PuH2Cl8 (P-1)
functional: r²SCAN+rVV10
nearest-neighbour H–Cl distance: 1.29 Å
nearest-neighbour Pu–Cl distance: 2.44 Å

KPd2F5 (Pnma)
functional: r2SCAN
cell volume per atom: 15.2 A^3/atom

ScPtAg (Cmcm)
functional: r2SCAN
electric field gradient Vzz at Sc: 1.84 ×10²¹ V/m²
EFG asymmetry parameter η at the Sc site: 1
absolute value of eQV_zz/h at the scandium nucleus: 9.81 MHz
highest nuclear quadrupole resonance frequency of scandium: 1.88 MHz
electric field gradient Vzz at Ag: -2.08 ×10²¹ V/m²
EFG asymmetry parameter η at the Ag site: 0.38

Be(NH3)2Cl2 (P21/c)
functional: r²SCAN+rVV10
average net Bader charge per Be atom: 1.73 e
average net Bader charge per N atom: -1.34 e
average net Bader charge per H atom: 0.44 e
average net Bader charge per Cl atom: -0.83 e

Na2Mg2SbP (P4mm)
functional: r2SCAN
cell volume per atom: 24.3 A^3/atom

MgAgAu14 (P4/mmm)
functional: r2SCAN
average net Bader charge per Mg atom: 1.65 e
average net Bader charge per Ag atom: 0.30 e
average net Bader charge per Au atom: -0.14 e

SrLaZn10 (Pmmm)
functional: r2SCAN
Re εr at 633 nm wavelength: -3.2
ε″(633 nm): 27

MnV2O4 (P1)
functional: r²SCAN+U
theoretical energy band gap: 0.79 eV

Sr3Au3Al2 (Cmcm)
functional: r2SCAN
average net Bader charge per Sr atom: 1.34 e
average net Bader charge per Au atom: -2.08 e
average net Bader charge per Al atom: 1.12 e

Cu15Al4Sn (P4/mmm)
functional: r2SCAN
electric field gradient Vzz at Sn: 1.75 ×10²¹ V/m²
EFG asymmetry parameter η at the Sn site: 0.00

YFe5Ga7 (Imm2)
functional: r2SCAN
resistivity–mean free path product along the worst axis: 23.8 ×10⁻¹⁶ Ω m²
spin polarisation of the current: 53 %

huntite-type YGa3(BO3)4 (R32)
functional: r2SCAN
rigidity modulus: 69.9 GPa
Young modulus: 188 GPa
Poisson's ratio (μ): 0.34
crystallographic density Dx: 4.62 g cm⁻³
bulk modulus: 188 GPa
elastic anisotropy index Aᵁ: 0.93

KLi6TaO6 (R-3m)
functional: r2SCAN
electron DOS effective mass: 7.8 m_0
NC (300 K): 5.5e+20 cm^-3
CB1–CB2 separation: 0.13 eV
mh: 2.0 m_0
hole density-of-states effective mass: 2.1 m_0
valence-band effective DOS at 300 K: 7.9e+19 cm^-3

Ca6Sb3P (P21/c)
functional: r²SCAN+rVV10 shifted to the HSE06 gap
theoretical offset of the absorption onset above the band gap: 0.37 eV
direct absorption onset at α = 10 μm⁻¹: 2.11 eV
coefficient of direct absorption for 589 nm light: 9.2 per μm
ideal solar cell efficiency for a 0.5 μm thick absorber with direct absorption only: 20.5 %

GdNi2O4 (C2/c)
functional: r²SCAN+U
effective mass of holes in the b direction: 6.5 m_0
hole effective mass at 3° from the normal to the ab plane: 8.6 m_0
hole effective mass mh* at 3° from [100]: 18 m_0

Li5TcO5 (C2/m)
functional: r2SCAN
conduction-band effective mass: 2.20 m_0